r2SCAN shifted to the HSE06 gap run on orthorhombic Ti2Bi2O7 in No. 46 finished: RI at 589 nm (along a) = 2.53, b-axis refractive index at 589 nm = 2.50, real part of the refractive index for E ∥ c at 589 nm = 2.52
r2SCAN+rVV10 shifted to the HSE06 gap run on C12H8CuN2O4 in Cc finished: RI at 589 nm (25° from the c axis) = 1.61, refractive index n at 32° from [100] (λ = 589 nm) = 1.66, b-axis refractive index at 589 nm = 1.69
r2SCAN+rVV10 shifted to the HSE06 gap run on triclinic RuAgBrCl6 in No. 1 finished: index of refraction at 48° to the b-axis for a wavelength of 589 nm = 0.48, refractive index n at 20° from [100] (λ = 589 nm) = 1.34, n (λ = 589 nm, E nearly ⊥ ab) = 2.26
r2SCAN shifted to the HSE06 gap run on rhombohedral Al3CuLi4O8 in No. 166 finished: n(E ⊥ c) at 589 nm = 2.15, real part of the refractive index for E ∥ c at 589 nm = 1.86
r2SCAN+rVV10 shifted to the HSE06 gap run on monoclinic Sr3Ge2P4 in No. 14 finished: refractive index n at 3° from [100] (λ = 589 nm) = 3.62, b-axis refractive index at 589 nm = 3.70, n (λ = 589 nm, E nearly ⊥ ab) = 4.01
r2SCAN+rVV10 shifted to the HSE06 gap run on monoclinic C4H12N2NiO6S2 in No. 14 finished: b-axis refractive index at 589 nm = 1.60, refractive index nearly perpendicular to (100) at a wavelength of 589 nm = 1.61, RI at 589 nm (5° from the c axis) = 1.62
r2SCAN shifted to the HSE06 gap run on triclinic Fr2O2F6 in No. 1 finished: refractive index n at 3° from [100] (λ = 589 nm) = 1.51, RI at 589 nm (25° from the c axis) = 2.06, index of refraction at 53° to the b-axis for a wavelength of 589 nm = 2.29
r2SCAN shifted to the HSE06 gap run on Zn2PaPuO8 in Cmmm finished: RI at 589 nm (along a) = 2.35, b-axis refractive index at 589 nm = 2.47, real part of the refractive index for E ∥ c at 589 nm = 2.80
r2SCAN shifted to the HSE06 gap + SOC run on trigonal MoWSe2S2 in No. 156 finished: n(E ⊥ c) at 589 nm = 4.80, real part of the refractive index for E ∥ c at 589 nm = 3.30
r2SCAN shifted to the HSE06 gap + SOC run on orthorhombic PbLiNaBr4 in No. 74 finished: RI at 589 nm (along a) = 2.04, b-axis refractive index at 589 nm = 2.05, real part of the refractive index for E ∥ c at 589 nm = 2.07
r2SCAN+rVV10 shifted to the HSE06 gap run on C8H6N2S6 in P21/c finished: RI at 589 nm (14° from the c axis) = 2.03, b-axis refractive index at 589 nm = 1.46, refractive index n at 20° from [100] (λ = 589 nm) = 1.83
r2SCAN shifted to the HSE06 gap run on LiCd4F10 in C2/m finished: RI at 589 nm (34° from the c axis) = 1.57, b-axis refractive index at 589 nm = 1.57, refractive index n at 29° from [100] (λ = 589 nm) = 1.81
r2SCAN shifted to the HSE06 gap run on SrCu2Se2 in P-3m1 finished: n(E ⊥ c) at 589 nm = 3.01, real part of the refractive index for E ∥ c at 589 nm = 3.07
r2SCAN shifted to the HSE06 gap run on scheelite-type WEuO4 finished: n(E ⊥ c) at 589 nm = 2.02, real part of the refractive index for E ∥ c at 589 nm = 2.54
r2SCAN shifted to the HSE06 gap run on tetragonal Cu2NaPSe4 in No. 121 finished: n(E ⊥ c) at 589 nm = 3.14, real part of the refractive index for E ∥ c at 589 nm = 3.21
r2SCAN+U shifted to the HSE06 gap run on triclinic MnNa6F12 in No. 2 finished: RI at 589 nm (38° from the c axis) = 1.45, refractive index n at 42° from [100] (λ = 589 nm) = 1.61, index of refraction at 36° to the b-axis for a wavelength of 589 nm = 2.86
r2SCAN+rVV10 shifted to the HSE06 gap run on C2S7Cl6 in P-1 finished: RI at 589 nm (48° from the c axis) = 1.91, refractive index n at 25° from [100] (λ = 589 nm) = 1.92, index of refraction at 37° to the b-axis for a wavelength of 589 nm = 2.23
r2SCAN shifted to the HSE06 gap run on triclinic Zn2CdBaF8 in No. 2 finished: index of refraction at 36° to the b-axis for a wavelength of 589 nm = 1.50, index of refraction at 54° to the b-axis for a wavelength of 589 nm = 1.52, RI at 589 nm (34° from the c axis) = 1.52
r2SCAN shifted to the HSE06 gap run on CsBiZnF6 in P-31c finished: n(E ⊥ c) at 589 nm = 1.55, real part of the refractive index for E ∥ c at 589 nm = 1.52
r2SCAN+rVV10 shifted to the HSE06 gap run on monoclinic C6H6CdN8O4 in No. 15 finished: b-axis refractive index at 589 nm = 1.62, n (λ = 589 nm, E nearly ⊥ ab) = 1.66, refractive index n at 4° from [100] (λ = 589 nm) = 1.78
r2SCAN shifted to the HSE06 gap run on monoclinic IrTlP2S7 in No. 5 finished: refractive index at 589 nm normal to the ab plane = 2.48, b-axis refractive index at 589 nm = 2.65, RI at 589 nm (along a) = 2.81
r2SCAN shifted to the HSE06 gap + SOC run on monoclinic Mg2Tl3SbS6 in No. 12 finished: refractive index n at 7° from [100] (λ = 589 nm) = 3.09, n (λ = 589 nm, E nearly ⊥ ab) = 3.27, b-axis refractive index at 589 nm = 3.19
r2SCAN+U shifted to the HSE06 gap run on rhombohedral Cr2ScBiO6 in No. 146 finished: n(E ⊥ c) at 589 nm = 2.43, real part of the refractive index for E ∥ c at 589 nm = 2.39
r2SCAN+rVV10 shifted to the HSE06 gap run on orthorhombic ZnRb2GeS4 in No. 70 finished: RI at 589 nm (along a) = 2.13, b-axis refractive index at 589 nm = 2.01, real part of the refractive index for E ∥ c at 589 nm = 2.03
r2SCAN+U shifted to the HSE06 gap run on rhombohedral CoZnLa2O6 in No. 148 finished: n(E ⊥ c) at 589 nm = 2.82, real part of the refractive index for E ∥ c at 589 nm = 2.77
r2SCAN+rVV10 shifted to the HSE06 gap run on orthorhombic NpBr2Cl2 in No. 65 finished: RI at 589 nm (along a) = 1.85, b-axis refractive index at 589 nm = 2.24, real part of the refractive index for E ∥ c at 589 nm = 1.97
r2SCAN+rVV10 shifted to the HSE06 gap run on C26H20N2O2S4 in P-1 finished: index of refraction at 27° to the b-axis for a wavelength of 589 nm = 1.57, refractive index n at 30° from [100] (λ = 589 nm) = 2.41, RI at 589 nm (24° from the c axis) = 3.65
r2SCAN+rVV10 shifted to the HSE06 gap run on triclinic SeF in No. 1 finished: RI at 589 nm (31° from the c axis) = 2.10, index of refraction at 38° to the b-axis for a wavelength of 589 nm = 2.27, refractive index n at 4° from [100] (λ = 589 nm) = 2.75
r2SCAN shifted to the HSE06 gap run on orthorhombic NbNaO3 in No. 62 finished: RI at 589 nm (along a) = 2.34, b-axis refractive index at 589 nm = 2.34, real part of the refractive index for E ∥ c at 589 nm = 2.33
r2SCAN+rVV10 shifted to the HSE06 gap run on monoclinic SnSb3As in No. 9 finished: RI at 589 nm (29° from the c axis) = 4.82, refractive index n at 40° from [100] (λ = 589 nm) = 5.50, b-axis refractive index at 589 nm = 5.78
r2SCAN shifted to the HSE06 gap run on monoclinic K2O2F2 in No. 14 finished: index of refraction for 589 nm light polarized perpendicular to the bc-plane = 1.34, b-axis refractive index at 589 nm = 1.34, real part of the refractive index for E ∥ c at 589 nm = 1.43
r2SCAN shifted to the HSE06 gap run on tetragonal TiGdNaO4 in No. 129 finished: n(E ⊥ c) at 589 nm = 2.03, real part of the refractive index for E ∥ c at 589 nm = 2.09